Simulation summary

Crystal & Space group & Case & Method & Remark & Result \\
\hline
Ta2CN & P-6m2 & (11-20) surface, 7.4 Å film & r²SCAN & - & mean distance to the nearest neighbour 2.121 Å; distance between the film's outermost nuclei 5.844 Å; shortest distance between two atoms 2.014 Å \\
Mg2Sc6N & Fm-3m & - & r2SCAN+D3(BJ)-ATM & - & density of states within about 0.4 eV of the Fermi level 0.930 states/eV per atom \\
alpha-PbO & P4/nmm & Mn substituting for Pb, 1 in 16 & r2SCAN+rVV10 & - & lattice constant a 3.955 Å; lattice constant c 5.027 Å; change in volume per atom -0.846 % \\
Co & - & (0001) film, about 10 Å thick, with Fe for the outermost Co & LDA & - & density of states within about 0.2 eV of the Fermi level 1.226 states/eV per atom; spin polarisation near the Fermi level -27.23 %; largest spin moment on one atom 2.287 μB \\
Hf₂NbTe₂ & I4/mmm & neutral Hf vacancy, 25 atoms per supercell & r2SCAN+D3(BJ) & - & density of states within about 0.4 eV of the Fermi level 0.511 states/eV per atom \\
BaIr₄In₆ & - & (001) film, ~10 Å thick, indexed on the ordered crystal's axes, outermost In replaced by Mg & r²SCAN & - & work function 3.16 eV \\
monteponite (cadmium oxide) & - & - & PBEsol & - & density of states within about 0.2 eV of the Fermi level 0.250 states/eV per atom; mean Fermi velocity 2.271 10⁵ m/s \\
NiRhF₆ & P312 & - & PBEsol & - & elastic constant C13 59.94 GPa; elastic constant C33 131.9 GPa; elastic constant C44 61.74 GPa; largest spin moment on one atom 1.731 μB; Poisson's ratio (Hill average) 0.263; longitudinal speed of sound in a polycrystal 5.109 km/s \\
Ca6Si2O & P21/c & Cd substituting for Ca (site 1 of 3), 1 in 24 & HSE06 & - & calculated widest gap near the Fermi level 0.420 eV; calculated gap between filled and empty levels 0.420 eV \\
ordered Zr₀.₅Ti₁.₅Ru & P4/mmm & substitutional W impurity at the Ti site (13-fold site), 1 out of 12 & MS-B86bl & - & density of states within about 0.4 eV of the Fermi level 0.716 states/eV per atom \\
Ba₂Ag₃Se₂S₂ & I4/mmm & (100) slab, film thickness 7.1 Å & PBEsol & - & surface energy 0.45 J/m2 \\
moganite (silica) & C2/c & substitutional H impurity at the O site (site 1 of 3), 1 out of 24 & r²SCAN & - & lattice constant a 14.01 Å; lattice constant b 4.874 Å; lattice constant c 8.763 Å; mean distance from the doped site to its 2 nearest neighbours 1.783 Å; change in volume per atom 1.654 % \\
Mg2GaGe & P21/m & (010) surface, 7.9 Å film & SOGGA & doubtful: it includes the strain energy of another functional's geometry & surface energy 0.95 J/m2 \\
ordered Cd₀.₂₅Zn₀.₇₅S & P-4m2 & substitutional Sb impurity at the Zn site (site 1 of 2), 1 out of 12 & PET-OMat-S (machine-learned potential) & - & substitution energy 3.02 eV \\
BaRh₂In & R-3m & (10-10) slab, film thickness 8.0 Å & BEEF-vdW & - & work function 3.53 eV \\
Ca₂Ir₃PtSi₄ & C222 & substitutional Ga impurity at the Si site (site 2 of 3), 1 out of 12 & PET-OMat-S (machine-learned potential) & - & substitution energy 0.51 eV \\
ZrTiCoPd & - & (110) film, ~8 Å thick, indexed on the ordered crystal's axes, outermost Co replaced by Fe & PBEsol & - & work function 4.01 eV \\
YZrN₂ & P4/mmm & (110) slab, film thickness 4.7 Å & TM & - & work function 2.54 eV \\
Fr2NiCl6 & Fm-3m & (110) surface, 10.9 Å film & r²SCAN & - & calculated smallest direct gap 0.845 eV \\
In₂Ga₂BAs₅ & Cm & neutral antisite In on the As sublattice (site 1 of 5), relative to the pure elements, supercell of 50 atoms & MACE-MPA-0 (machine-learned potential) & - & defect formation energy 0.69 eV \\
ordered MoS₁.₅Te₀.₅ & Pmm2 & substitutional Fe impurity at the Mo site (site 4 of 4), 1 out of 8 & HSE06 & doubtful: it includes the strain energy of another functional's geometry & substitution energy 3.58 eV \\
Ca₃Ir₄Sn₄ & I-42m & substitutional Sb impurity at the Sn site, 1 out of 12 & r²SCAN & - & density of states within about 0.4 eV of the Fermi level 0.425 states/eV per atom \\
ordered Hg₀.₆Zn₀.₄Se & Cm & neutral antisite Hg on the Se sublattice (site 4 of 5), 30 atoms per supercell & HSEsol & - & calculated widest gap near the Fermi level 0.303 eV; calculated gap between filled and empty levels 0.294 eV \\
BaYZn₂Ge₂ & - & (11-20) film, ~8 Å thick, indexed on the ordered crystal's axes, outermost Zn replaced by Cd & PBEsol & - & mean distance to the nearest neighbour 2.720 Å; height between the outermost atoms 7.093 Å; distance from a replaced site to the nearest atom of the rest of the film 2.586 Å \\